First-principles data

Crystal; Space group; Case; Functional; Result
InGa2BP4; P3m1; P3m1 order with 20% unlike pairs; GGA-PBEsol; density of states within about 0.4 eV of the Fermi level 0.064 states/eV per atom
PdNi6AuIn4; Pmm2; -; PW91; density of states within about 0.4 eV of the Fermi level 0.759 states/eV per atom
tetragonal Nb4NaO5F; P4/mmm, #123; -1% biaxial strain parallel to (001); optB88-vdW; "density of states within about 0.4 eV of the Fermi level 0.239 states/eV per atom; energy relative to the unstrained cell 4.199 meV/atom; mean in-plane stress, positive in tension -5.215 GPa"
RuCo2NiSi8; R3m; -; WC; density of states within about 0.4 eV of the Fermi level 0.323 states/eV per atom